Crystal  Symmetry  Functional  Remark  Harmonic average of the effective mass of holes over crystal directions [m_0]
orthorhombic ordered MgS0.25Se0.75  Pmm2, no. 25  BLYP+D3(BJ)  doubtful  0.910